Simulation summary

Q: What does HSE06 on r²SCAN geometries give for an O atom (bonded to 2 In and 1 Ga at 1.84 to 2.12 Å) in a-InGaZnO<sub>4</sub> model prepared by cooling at 3 K/ps (defect-free quenched configuration #4) (remark: such values missed their lab check; a learned potential made the glass)?
A: The ¹⁷O quadrupolar coupling constant C_Q is 5.30 MHz.